Calculated properties

formula & symmetry & system & theory & remark & result \\
\hline
the gas-phase ligand exchange IrF6 + SiCl4 → IrClF5 + SiCl3F & - & - & transition-state theory with Eckart tunneling on ωB97M-V//ωB97X-D3(BJ) & not checked against measurements; strong spin-orbit coupling is left out & log10 of the rate constant in cm³ molecule⁻¹ s⁻¹ (100 °C, high-pressure limit) -27.9; log10 of the rate constant in cm³ molecule⁻¹ s⁻¹ (200 °C, high-pressure limit) -24.8; log10 of the rate constant in cm³ molecule⁻¹ s⁻¹ (300 °C, high-pressure limit) -22.7; log10 of the rate constant in cm³ molecule⁻¹ s⁻¹ (400 °C, high-pressure limit) -21.3 \\
gaseous MoI3⁺ & - & triplet, cation of: molybdenum triiodide & ωB97X-D3(BJ) & - & Hirshfeld charge on the Mo atom 0.52 e; least positive Hirshfeld charge on one I atom 0.13 e; most positive Hirshfeld charge on one I atom 0.18 e; Hirshfeld spin population on the Mo atom 1.87; lowest Hirshfeld spin population on one I atom -0.01; highest Hirshfeld spin population on one I atom 0.13 \\
rutile polymorph of TiO$_{2}$ & - & (111) film clamped to the lattice of WO2, space group C2/c, the ideal rutile cell's axes a ≤ b, single domain at 0 K and fixed strain & r²SCAN+rVV10 with PBEsol's Born charges and ε∞ & this method missed its lab check; undoped rutile TiO2 comes out much too soft & lowest principal static permittivity 44.4; middle principal static permittivity 85.1; highest principal static permittivity 141 \\
reaction Ni(PF3)4(g) + SiCl4(g) + 2 H2(g) → NiSi(s) + 4 PF3(g) + 4 HCl(g) & - & - & ωB97M-V with measured sublimation enthalpies and rev-vdW-DF2's formation energy of the solid & this method missed its lab check & reaction enthalpy at 298 K 3.05 eV \\
ion-pair production in the gas phase (e + CHFBr$_{2}$ → CHFBr⁺ + Br⁻ + e) & - & - & ωB97M-V//ωB97X-D3(BJ) & not checked against measurements & thermochemical threshold energy at 0 K 7.73 eV \\
Si & - & In at a substitutional site ($\mathrm{In_{Si}}$), charge state -1 & DFT-r2SCAN & - & distance from In to Si (the 4 nearest Si) 2.51 Å; stretching force constant between In and Si (the 4 nearest Si) 7.4 eV/Å² \\
non-crystalline In-Zn oxide of metal composition In:Zn = 2:1 & - & In atom (with a share of the trapped electrons; neighbours O at 2.21, 2.22, 2.25 and 2.36 Å; nearest metal Zn at 2.72 Å; 1.84 Å from the defect) at an O vacancy holding one H (charge -1; as H on metal; the missing O was bonded to 3 In and 1 Zn; nearest metals Zn at 1.8 Å, In at 1.8 Å, In at 2.2 Å, Zn at 2.9 Å and In at 3.2 Å) & DFT-r2SCAN & such values missed their lab check, which had only other elements; a learned potential made the glass; it may ionize in a larger cell; metals trap two of the electrons, and in HSE06 such forms are almost never as stable as charge +1 & quadrupole coupling C_Q of ¹¹⁵In -321 MHz; field-gradient asymmetry η 0.85 \\
gas-phase dissociation FeCpCl(CO) → FeCp(CO) + Cl & - & - & PBE0-D3(BJ)//ωB97X-D3(BJ) & not checked against measurements; a ground state's spin is unsure & bond dissociation energy at 0 K 3.26 eV \\
Nb & Im-3m & Co on Nb's site & DFT-PBEsol & - & local moment on the solute 0.0 μB; change in the total moment from the defect 0.0 μB \\
Ti(CH3CH(CH2)CH3)Cl3 adsorbed on Al-terminated γ-TiAl(110) & - & - & rev-vdW-DF2 & - & net Bader charge on the adsorbate -1.80 e; work function change on adsorption (one adsorbate per 1.37 nm²) 0.13 eV; highest harmonic wavenumber of the adsorbate 2997 cm-1 \\
one Sb atom replacing one Si atom 6.1 Å under the Si-terminated (111) face of CoSi$_{2}$ & - & - & BEEF-vdW on rescaled rev-vdW-DF2 geometries & the same calculation in rev-vdW-DF2 missed its lab check on pure metals; the thin clean slab is slightly more stable with its upper planes slid & substitution energy (Sb taken from gaseous SbH3 minus 3/2 H2, Si returned to solid Si) 0.39 eV \\
anatase cell of 8 TiO$_{2}$ units with neodymium replacing 1 of the titanium atoms and 1 H in the interstices & - & lowest-energy configuration found, zero stress, space group P1 & r²SCAN+rVV10 & not checked against measurements & effective coordination number of Nd 5.7; largest displacement of Nd from its ideal site 0.14 Å; largest displacement of O from its ideal site 0.93 Å; mean bond length of H 0.976 Å; shortest bond of H 0.976 Å; effective coordination number of H 1 \\
the gas-phase ion-pair formation e⁻ + IrCp(chd) → IrCp⁻ + chd⁺ + e⁻ & - & chd: 1,3-cyclohexadiene & ωB97M-V//ωB97X-D3(BJ) & not checked against measurements & thermochemical threshold energy at 0 K 11.60 eV \\
tetragonal (P42/nmc) HfO2 with Cr on 12.5% of the cation sites and compensating vacancies on 3.12% of the O sites & - & stress-free, one quasi-random Hf28Cr4O62 cell & DFT-HSE06 & not checked against measurements; the tetragonal cell is distorted, and is tetragonal only on average & shortest edge of the pseudocubic cell 5.040 Å; middle edge of the pseudocubic cell 5.079 Å; longest edge of the pseudocubic cell 5.127 Å \\
Al adatom on Al/La-terminated C15 Al2La(111) & - & top atoms rearranged into the most stable geometry found in the bulk-terminated surface cell & RPBE & not checked against measurements & effective formation energy (against the bulk, stoichiometric crystal at 300 °C) 0.41 eV \\
Ge & Fd-3m & Ge vacancy at the 90° Shockley partial, Burgers vector 1/6⟨112⟩, line along ⟨110⟩, glide plane (111), core structure: glide set, with the double-period reconstruction, one defect per 16.1 Å of line & DFT-r2SCAN & not checked against measurements & transition level above the bulk valence band (0/-1, at the core) 0.15 eV; transition level above the bulk valence band (0/-1, in the bulk) 0.12 eV; transition level above the bulk valence band (-1/-2, in the bulk) 0.20 eV \\